Crystal, Symmetry, Theory, Result
BaHfGe2O7, C2, r2SCAN, "n for E ∥ (θ = 28° from z, φ = 180° from x) 1.839; n (E ∥ b) 1.861; n for E ∥ (θ = 62° from z, φ = 0° from x) 1.896"
GaInZnTe2Se2, P1, r2SCAN and r2SCAN+rVV10, "n for E ∥ (θ = 82° from z, φ = 4° from x) 2.757; n for E ∥ (θ = 55° from z, φ = 100° from x) 2.766; n for E ∥ (θ = 36° from z, φ = −97° from x) 2.857"